| crystal | symmetry | case | theory | remark | result |
|---|---|---|---|---|---|
| triclinic Ba₇CaGe₈O₂₄ | P1 | - | hybrid DFT (HSE06) | - | net magnetic moment 0.00 μB/atom |
| tetragonal ZrTe₄ | P4/mcc | - | DFT (r2SCAN) | - | volume 32.6 Å³/atom |
| La2Ni4ZnSb3 | P-4m2 | (112) surface | RPBE | - | adsorption energy of H by RPBE -0.496 eV |
| Rh3TlPbS2 | R-3m | (01-15) surface | r²SCAN+rVV10 | - | surface energy 1.09 J/m2 |
| monoclinic bismuth tungstate (Bi₂WO₆) | C2/m | - | DFT (r2SCAN) | - | electronic permittivity by r2SCAN 6.14 |
| SrTa2O3(PO4)2 | R-3m | (0001) surface | DFT (r2SCAN) | - | ionization energy 5.60 eV |
| orthorhombic CuGeAsTe | I2₁2₁2₁ | - | r²SCAN+rVV10 | - | bulk modulus 66 GPa |
| orthorhombic Ca₅Ir | Pnma | - | DFT (r2SCAN) | - | volume 34.0 Å³/atom |
| hexagonal Y₃AlN₂ | P6₃/mmc | - | DFT (r2SCAN) | - | share of the equilibrium shape on {0001} 4 % |
| tetragonal Sr₃Sc₂O₆ (001) surface | I4/mmm | - | band alignment (HSE06, as a correction to r²SCAN+rVV10) | about 0.5 eV less on a face of like energy | barrier for electrons from InP by HSE06 at the most stable face 2.80 eV |
| orthorhombic Ag₄Bi₂O₅ | Pnna | - | hybrid DFT (HSE06) | - | theoretical least direct gap 2.91 eV; theoretical band gap with spin-orbit coupling 2.75 eV |
| tetragonal MgInGaTe₄ | I-4 | start: r²SCAN | G0W0@r²SCAN | - | least direct gap by G0W0 from r2SCAN 2.49 eV; excess of the least direct gap over the band gap by G0W0 from r2SCAN 0.00 eV |
| tetragonal Ba₄YCuW₂O₁₂ | P4/mmm | - | DFT (r2SCAN) | - | theoretical band gap 0.14 eV |
| tetragonal YNi₂Si₂ | I4/mmm | - | DFT (r2SCAN) | - | density 5.89 g/cm³; energy above competing phases -60 meV/atom; cohesive energy 5.43 eV/atom; states at Fermi level 0.60 per eV per atom |
| monoclinic Pb₇HfSn₈Te₁₆ | C2/m | - | hybrid DFT (HSE06) | - | theoretical band gap 0.00 eV |
| orthorhombic RbZnAuS₂ | Cmme | - | r²SCAN+rVV10 | - | volume 24.4 Å³/atom |